When the reaction Mg-O + H2 → Mg-H + H-O of one molecule with one Mg-O bond in amorphous MgSiO3 (at one 2.03 Å bond picked as typical, with the attacked Mg bonded to 5 O, and the leaving O to 1 Si and 2 Mg at angles of 121° and 124° to the bond, in the product) is calculated with r2SCAN+rVV10 (remark: a learned potential made the glass; other bonds change too), the Bader charge on the attacked Mg atom is 1.67 e, the atoms-in-molecules (AIM) net charge of the leaving oxygen is -1.58 e, the Bader charge on the attacking H atom of the molecule is -0.74 e and the net Bader charge on the transferring H is 0.67 e.